Task: estimate the DFT (r2SCAN) result for a (0 0 1)-oriented surface of rock-salt lutetium bismuthide (t_film = 9.2 Å).
Answer: work function Φ 3.74 eV

Q: What does DFT-PBEsol give for a (1 1 0)-oriented surface of CoCuAl2 (space group P4/mmm) (t_film = 8.1 Å)?
A: The work function Φ is 4.79 eV.

Q: What does DFT-PBEsol give for the (111) surface of Ni3Si (space group Pm-3m) (6.0 Å film)?
A: The work function Φ is 5.03 eV.

Q: What does rev-vdW-DF2 give for a two-dimensional structure of NiClI (space group R3m) (N = 2 layers) (remark: doubtful)?
A: The work function Φ is 6.28 eV.

Q: What does DFT-PBEsol give for a (0001)-oriented surface of CoNi3 (space group P63/mmc) (t_film = 6.0 Å)?
A: The work function Φ is 5.21 eV.

Q: What does DFT-PBE give for a (1 1 1)-oriented surface of TaAg3 (space group Pm-3m) (t_film = 7.2 Å)?
A: The work function Φ is 4.36 eV.

Task: estimate the AM05 result for the (001) surface of fcc Ir (space group Fm-3m) (11.6 Å film).
Answer: work function Φ 5.55 eV
In experiments on it, the work function is 5.67 eV (fcc, single crystal, (001) face).

Q: What does DFT-PBEsol give for a (0 0 1)-oriented surface of CrB-type strontium monosilicide (space group Cmcm) (t_film = 10.1 Å)?
A: The work function Φ is 2.98 eV.

Q: What does r2SCAN+rVV10 give for a (0 0 1)-oriented surface of orthorhombic Ti3Sn (t_film = 7.0 Å)?
A: The work function Φ is 4.34 eV.

Q: What does DFT-PBEsol give for a (1 1 0)-oriented surface of LaPtGe (space group I41md) (t_film = 4.6 Å)?
A: The work function Φ is 3.13 eV.

Task: estimate the DFT (r2SCAN) result for a (1 0 0)-oriented surface of SrLaBi (space group I4/mmm) (t_film = 4.9 Å).
Answer: work function Φ 2.76 eV

Task: estimate the hybrid DFT (HSE06) result for a (0 0 1)-oriented surface of α-Sr2VO4 (t_film = 18.8 Å) (remark: doubtful: this k-mesh is coarse for a metal).
Answer: work function Φ 2.20 eV

Task: estimate the DFT-PBEsol result for a (1 1 0)-oriented surface of TiNbRu2 (space group Fm-3m) (t_film = 6.6 Å).
Answer: work function Φ 4.62 eV

Task: estimate the DFT (r2SCAN) result for a two-dimensional structure of ZrTi2SnTe8 (space group P2/m) (number of layers: 1).
Answer: work function Φ 5.04 eV

Q: What does DFT (r2SCAN) give for the (10-10) surface of ZrN (space group P63/mmc) (11.0 Å film)?
A: The work function Φ is 3.61 eV.
In experiments on ZrN (Fm-3m), the work function is 3.9 eV.

Q: What does PW91 give for a two-dimensional structure of WVSe4?
A: The work function Φ is 5.34 eV.

Q: What does DFT-PBE give for a (1 0 0)-oriented surface of rutile vanadium dioxide (t_film = 4.5 Å)?
A: The work function Φ is 5.25 eV.
As measured, VO2 (P21/c) has a work function of 4.81 eV.

Task: estimate the DFT-PBEsol result for a (0 0 1)-oriented surface of CoAl2 (space group I4/mmm) (t_film = 12.4 Å).
Answer: work function Φ 3.16 eV

Task: estimate the DFT-PBEsol result for the (110) surface of VMn (space group Pm-3m) (4.1 Å film) (remark: doubtful).
Answer: work function Φ 4.61 eV

Q: What does DFT-PBEsol give for the (010) surface of orthorhombic InS (space group Pnnm) (16.0 Å film)?
A: The work function Φ is 4.36 eV.

Q: What does DFT-PBE give for a (001)-oriented slab of indium (approximately 11 Å thick)?
A: The work function Φ is 4.00 eV.

Q: What does DFT-PBE give for the (110) surface of TiTaNbC3 (space group I4mm) (8.8 Å film)?
A: The work function Φ is 3.78 eV.

Q: What does PBEsol+D3(BJ) give for a two-dimensional structure of InSbTe3 (space group R3m) (N = 3 layers) (remark: doubtful)?
A: The work function Φ is 5.16 eV.

Q: What does DFT-PBEsol give for a substitutional tellurium impurity at the bromine site in a sheet of gold(I) bromide (doped with 25% tellurium) (remark: doubtful: the cells may differ in a second way, such as a distortion that only some of them made, so their differences needn't come from the stated change)?
A: The work function Φ is 5.32 eV.

Q: What does DFT-PBE give for the (11-20) surface of TaSiC2 (space group P63mc) (4.8 Å film)?
A: The work function Φ is 4.17 eV.

Task: estimate the DFT-PBEsol result for a (1 0 0)-oriented surface of LaIrSi3 (space group I4mm) (t_film = 8.6 Å).
Answer: work function Φ 4.10 eV

Q: What does DFT-PBEsol give for the (0001) surface of hcp Fe (space group P63/mmc) (9.6 Å film) (remark: doubtful)?
A: The work function Φ is 5.29 eV.
As measured, Fe (Im-3m) has a work function of 4.63 eV (photoelectric threshold).

Q: What does RPBE give for the (10-10) surface of HfN (space group P63/mmc) (5.4 Å film)?
A: The work function Φ is 3.67 eV.
When HfN (Fm-3m) is measured, the work function is 3.7 eV.

Q: What does rev-vdW-DF2 give for a two-dimensional structure of brucite-type H2FeO2 (number of layers: 1)?
A: The work function Φ is 2.01 eV.

Q: What does DFT (r2SCAN) give for a (0 0 1)-oriented surface of Ni3In2Sb2 (space group C2/m) (t_film = 10.3 Å)?
A: The work function Φ is 4.55 eV.

Q: What does DFT-PBE give for a (1 0 0)-oriented surface of Ni3Fe (space group I4/mmm) (t_film = 5.3 Å)?
A: The work function Φ is 4.72 eV.

Q: What does DFT-PBEsol give for a (1 0 0)-oriented surface of YSc4N5 (space group C2/m) (t_film = 4.6 Å)?
A: The work function Φ is 3.81 eV.